Simulation summary

We ran r²SCAN+rVV10 on a random solid solution of ZrxMo1−xS2 (x = 0.762) (P-3m1) and found that its mean atomic volume is 21.8 Å³ per atom.